Calculated properties

- amorphous GaZnO_x (Ga/Zn = 5/1), O atom (bonded to 3 Ga at 1.83 to 2.08 Å), melt-quench model no. 7, without defects: r²SCAN (remark: such values missed their lab check; a learned potential made the glass) ¹⁷O quadrupolar coupling constant C_Q 5.69 MHz, η_Q 0.56
- aqueous-phase silicon–nitrogen bond scission by two HF in silicon nitride modeled as the Si(NH2)(OH)2-NH2 cluster, 3 extra explicit H2O, [preassociated etchant] = 1 M, associative mechanism: PBE0-D3(BJ)/SMD//B3LYP-D4 (remark: this method missed its lab check; ωB97M-V's Si-N barriers are far below those from measured etch rates) ΔG‡ at 25 °C (maximum rise in G from the reactants or any prior minimum) 42.7 kJ/mol, log₁₀(k_TST/s⁻¹) per bond (25 °C, [preassociated etchant] = 1 M) 5.3
- amorphous InGaO_x (In/Ga = 1/5), O atom (bonded to 3 Ga at 1.82 to 1.92 Å), melt-quench model no. 7, without defects: HSE06 on r2SCAN geometries (remark: such values missed their lab check; a learned potential made the glass) ¹⁷O quadrupolar coupling constant C_Q 4.97 MHz
- amorphous Ga-Zn oxide (Ga:Zn = 2:1), Ga atom (bonded to 5 O; 3.81 Å from the defect) at an O vacancy holding one H (charge +1; as H on metal; the missing O was bonded to 2 Ga and 1 Zn; nearest metals Ga at 1.6 Å, Zn at 1.9 Å, Ga at 2.1 Å, Zn at 3.4 Å and Zn at 3.7 Å): r²SCAN (remark: such values missed their lab check; a learned potential made the glass) ⁷¹Ga quadrupole coupling constant (C_Q) 16.7 MHz, η_Q 0.58
- TaHCl4 + H2 → TaH2Cl3 + HCl protolysis transition state in the gas phase, reaction path with spin multiplicity 1: ωB97X-D3(BJ) incipient H–Cl bond distance 1.39 Å, Mayer bond order of the forming H-Cl bond 0.70
- 4H-silicon carbide, Cl substituting for C neighboring vanadium substituting for Si, in the hh configuration (C on h, Si on h), M = 2 μB (q = 0) and 3 μB (q = -1), metastable structure at q = 0: HSE06 + one-dimensional multiphonon theory (remark: the spin is unsure; depends on the cell's size; such values missed their lab check badly, and real capture can be far faster) direct MPE electron capture cross section at 300 K (initial charge 0) 3.9e-14 cm², direct MPE electron capture cross section at 150 K (initial charge 0) 5.4e-14 cm², direct MPE electron capture cross section at 450 K (initial charge 0) 3.2e-14 cm², electron capture coefficient C_n at 300 K by direct multiphonon capture, initial charge state 0 7.7e-07 cm³/s, apparent activation energy for thermally activated electron capture, from σ_n(T) near 300 K, capture at charge 0 -0.01 eV
- Ru diffusion along the Σ5 (310)[001] symmetric tilt grain boundary in fcc Rh: GGA-PBEsol (remark: the same calculation in r2SCAN missed its lab check) relative stability of substitutional Ru (energy above the lowest-energy Ru state there) 0.00 eV, relative stability of the Ru_Rh–V_Rh pair (energy above the most stable Ru state there) 1.55 eV, E(Ru interstitial or interstitialcy) − E(most stable Ru state there) 1.22 eV
- ferroelectric orthorhombic hafnium oxide, Al substituting for Hf neighboring Si substituting for Hf, charge 0, spin 1/2, about C1 symmetry, nucleus: O with 1 Al at 1.95 Å and 2 Hf at 2.25 to 2.41 Å, with the most spin: HSE (remark: a lower, rearranged state exists; the electron may be partly the host's own) isotropic ¹⁷O hyperfine constant A_iso -50.9 MHz, axial component of the ¹⁷O hyperfine tensor, (A∥ − A_iso)/2 -118 MHz, C_Q(¹⁷O) -12.0 MHz, quadrupolar asymmetry parameter η_Q 0.17, spin-up minus spin-down electron count in the atom's Voronoi cell 0.766 electrons, s-orbital spin population in the atom's PAW sphere 0.012 electrons
- amorphous InGaO_x (In/Ga = 1/1), O atom (bonded to 2 In and 1 Ga; to 1 In and 2 Ga without the defect; 3.84 Å from the defect) at an O vacancy holding one H (charge -1; as H on metal; the missing O was bonded to 3 In and 1 Ga; nearest metals Ga at 1.9 Å, In at 2.4 Å, In at 2.6 Å, In at 2.7 Å and In at 3.1 Å): r²SCAN (remark: not checked against measurements; a learned potential made the glass; it may ionize in a larger cell; metals trap two of the electrons, and in HSE06 such forms are almost never as stable as charge +1; includes a lasting rearrangement of the glass; without the cell's charged background, about 0.2 eV higher per unit of positive charge; with the core hole its sign may differ) initial-state chemical shift of the O 1s binding energy from its mean in the defect-free film -0.47 eV, initial-state O 1s core-level shift (CLS) from the same atom's binding energy in the pristine structure 0.01 eV
- N_O + H near the interface of amorphous HfO2 on amorphous InGaZn4O7, at a depth of 0.5 Å in amorphous InGaZn4O7 from interface 1: r²SCAN (remark: one site in one model; the defect moves or rebonds away from this site; its depth differs with its charge; the passivant doesn't stay bonded at the defect; includes a wider rearrangement of the stack; not checked against measurements) E_B, positive when bound, relative to interstitial H 5.8 Å deep in amorphous InGaZn4O7, E_F = E_VBM of amorphous InGaZn4O7 -0.21 eV
- elementary step *SiI2 → *SiI + *I on tetragonal-phase MoSi2(110) with mixed Mo/Si termination: harmonic transition-state theory on optB88-vdW//rev-vdW-DF2 (remark: the same calculation in rev-vdW-DF2 missed its lab check on barriers; the saddle has no imaginary mode on a rigid slab) 200 °C forward rate constant, log10(k/s⁻¹) 12.2, 300 °C forward rate constant, log10(k/s⁻¹) 12.2, 400 °C forward rate constant, log10(k/s⁻¹) 12.2, log₁₀(k_−1/s⁻¹), reverse step, per site with θ = 1 for each reacting adsorbate, T = 300 °C 10.0, log10 γ at 300 °C, γ = reaction probability per gas-surface collision 0.0
- a-ZrF4, reaction Zr(NH3)2* + 4 F* → Zr vacancy + ZrF4(NH3)2(g) at a top Zr atom (originally bonded to 6 F), surface area of 1.39 nm² per cell: HSE06-D3(BJ)//r2SCAN+rVV10 (remark: not checked against measurements; one site of one small amorphous model) desorption energy of the volatile etch product 3.80 eV